| Formula | Symmetry | Theory | Remark | Result |
|---|---|---|---|---|
| Ni₂CsSe₂ | Cmmm | r²SCAN | - | largest local moment 0.95 Bohr magnetons; saturation magnetisation μ_0M_s 0.00 T; abs(P(EF)) 0.0 %; ferromagnetic stabilization energy relative to the lowest competing magnetic order -19 meV per magnetic atom |
| V₂OBr₄ | C2/m | r²SCAN+rVV10 | - | largest local moment 1.39 Bohr magnetons; saturation magnetisation μ_0M_s 0.00 T; ferromagnetic stabilization energy relative to the lowest competing magnetic order -3 meV per magnetic atom |
| GaFeLi₂Te₄ | P4̄m2 | r²SCAN+rVV10 | - | largest local moment 3.45 Bohr magnetons; saturation magnetisation μ_0M_s 0.00 T; ferromagnetic stabilization energy relative to the lowest competing magnetic order -385 meV per magnetic atom |
| SmLi | Pm3̄m | r²SCAN | 4f moments left out | largest local moment 0.17 Bohr magnetons; saturation magnetisation μ_0M_s 0.09 T; abs(P(EF)) 13 %; ferromagnetic stabilization energy relative to the lowest competing magnetic order 8 meV per magnetic atom |
| CoTaLiH₅ | Imm2 | r²SCAN | - | largest local moment 1.00 Bohr magnetons; saturation magnetisation μ_0M_s 0.40 T; abs(P(EF)) 72 %; ferromagnetic stabilization energy relative to the lowest competing magnetic order 26 meV per magnetic atom |
| NbP3 | Pnma | r²SCAN | - | largest local moment 0.64 Bohr magnetons; saturation magnetisation μ_0M_s 0.00 T; abs(P(EF)) 0.0 %; ferromagnetic stabilization energy relative to the lowest competing magnetic order -39 meV per magnetic atom |
| Sc4Fe7Ge6 | Im-3m | r²SCAN | - | largest local moment 2.53 Bohr magnetons; saturation magnetisation μ_0M_s 0.39 T; abs(P(EF)) 2 %; ferromagnetic stabilization energy relative to the lowest competing magnetic order -67 meV per magnetic atom |
| NbLiTe₂ | P3̄m1 | r²SCAN | - | largest local moment 1.16 Bohr magnetons; saturation magnetisation μ_0M_s 0.00 T; abs(P(EF)) 0.0 %; ferromagnetic stabilization energy relative to the lowest competing magnetic order -86 meV per magnetic atom |